Calculated properties

compound	symmetry	case	method	density of states within about 0.4 eV of the Fermi level [states/eV per atom]
W6MoN7	P-6m2	-	PBEsol	0.511
Li2AuP	P-3m1	neutral Au-on-P antisite defect, +1.2% biaxial strain in the (0001) plane of the ordered structure, 72-atom supercell	TPSS	0.122
Ta2W2GeSi7	Cm	-	PBEsol	0.237
Ba2HfTaO6	P4/mmm	N substituting for O (next to 2 Ta), dopant: N, 16.7%	PBE	0.000